Computed values

* CsK5H4F2 [C2/m]: r2SCAN cell volume per atom 22.4 Å³/atom